Computed values

Mg3CrN4 in C2/m by DFT (PBEsol) → electron band mass 1.10 m_0
NaCP in No. 8, 0.5 GPa by hybrid DFT (HSE06) → electron band mass 0.59 m_0